DFT results

Ga2Al2PAs3 [R3m, no. 160] by BEEF-vdW -> volume per atom 23.1 Å³/atom
In2AlN3 [P-3m1, no. 164], P = 9 GPa by DFT (r2SCAN) -> volume per atom 10.8 Å³/atom